| Crystal | Space group | Functional | Self-trapping energy of the electron polaron [eV] | Depth of the electron polaron state below the conduction band minimum [eV] |
|---|---|---|---|---|
| VHgLiO$_{4}$ | Imma | r2SCAN+rVV10 | 0.05 | 0.65 |
| vanadia | Fdd2 | DFT (r2SCAN) | 0.34 | 0.76 |